{"compound": "film of body-centered cubic Mo (100) on cubic BaTe (100)", "method": "r2SCAN+rVV10 with HSE06 band edges", "remark": "this method failed a lab check: a barrier's change between two metals on one substrate", "Schottky barrier to the conduction band [eV]": 0.33, "Schottky barrier to the valence band [eV]": 1.71}